Simulation summary

Formula & Space group & Case & Method & Remark & Result \\
\hline
the reaction CH2NH* → CH2N* + H* on Si-terminated ZrSi2(021) (axes c < a < b) & - & - & r2SCAN+rVV10//rev-vdW-DF2 & the same calculation in rev-vdW-DF2 missed its lab check & forward barrier E$_{a}$,fwd, referenced to the adsorbed reactant 1.27 eV; transition-state level on the energy profile, with the gas-phase reactant as zero -0.88 eV \\
h-boron nitride & P6$_{3}$/mmc, No. 194 & Al$_{\mathrm{i}}$ defect & HSE06 & - & r$_{min}$(Al–N), charge state q = +3 2.08 Å; r$_{min}$(Al–N), charge state q = +1 2.53 Å; r$_{min}$(Al–N), charge state q = 0 2.14 Å; r$_{min}$(Al–B), charge state q = -1 2.01 Å \\
α-quartz SiO2 & P3221 & interstitial Fe, net spin 3 μB at charge +1 and 4 μB at charge 0, in a metastable form at charge 0 & HISS & such values missed their lab check & energy released on relaxing charge state +1 from the equilibrium geometry of charge state 0 to its own 3.02 eV; S$_{HR}$ in charge state +1, from the geometry of charge state 0 75; energy of the effective phonon mode at charge +1, 1D configuration coordinate for the +1/0 transition 37 meV; energy of the effective phonon mode at charge 0, 1D configuration coordinate for the +1/0 transition 30 meV; free-to-bound emission linewidth at 0 K (hole capture in charge state 0) 0.71 eV \\
SiO2 on Si0.75Ge0.25(001) strained to Si & - & Si atom (bonded to 4 O at 1.60 to 1.63 Å; 1.1 Å into the amorphous SiO2 from the interface) in a stack & HSE06 & one small model of the interface; the alloy is an ordered stand-in & ground-state Si partial charge from intrinsic atomic orbitals 1.83 e \\